{"compound": "trigonal Mn2Co5Pt3", "space_group": "P3m1, trigonal", "method": "PET-OMat-S (machine-learned potential)", "elastic constant C44 [GPa]": 31.33, "Poisson's ratio (Hill average)": 0.333, "longitudinal speed of sound in a polycrystal [km/s]": 4.537, "transverse speed of sound in a polycrystal [km/s]": 2.272, "elastic Debye temperature [K]": 326.1}
{"compound": "orthorhombic Ba2YCu4O8", "space_group": "Cmmm, orthorhombic", "method": "rev-vdW-DF2", "density of states within about 0.4 eV of the Fermi level [states/eV per atom]": 0.258}